First-principles data

compound, system, theory, remark, result
"bare Si(001)-(2×1) surface, biaxial strain +1.5%", "reaction GeH4(g) → GeH3* + H* (dissociative adsorption) at the two atoms of one dimer (bare Si and bare Si), 2.44 nm² cell", HSE06-D3(BJ)//r²SCAN+rVV10, r2SCAN+rVV10 missed its lab check on barriers, "transition-state energy relative to the adsorbed state 0.36 eV; energy of the transition state above the separated reactants -0.24 eV; reverse barrier 2.20 eV; ΔE‡_overall, largest rise from any state to a subsequent one 0.36 eV"
"the aqueous conversion of [TiO(C2H4NO2)(OH)2(H2O)]⁻ (distorted octahedral, singlet, ligand bound by 1 amine N and 1 carboxyl O) to [Ti(C2H4NO2)(OH)4]⁻ (octahedral, singlet, ligand bound by 1 amine N and 1 carboxyl O)", "balanced by liquid water; ligand, in any protonation state: glycinate", ωB97M-V/SMD//B3LYP-D4 with no outer waters, not checked against measurements, ΔG°(25 °C) 1.2 kJ/mol